compound  symmetry  case  functional  remark  ⁸⁹Y Fermi contact coupling a_iso [MHz]  ⁸⁹Y uniaxial hyperfine constant (A∥ − a_iso)/2 [MHz]
cubic Y2O3  Ia-3  Ge on Y's site next to N on O's site, charge +3, spin 1/2, on the Y site with 6 O at a mean 2.28 Å, about C1 symmetry, nucleus: Y with 6 O at 2.20 to 2.42 Å, 3.27 Å from the atom with the most spin  DFT-HSE06  the isotropic part lacks core polarization  -5.80  -0.77